We ran DFT (r2SCAN) on cubic Ta7AlN8 (Fm-3m) and found that its total magnetic moment per atom is 0.00 μB per atom.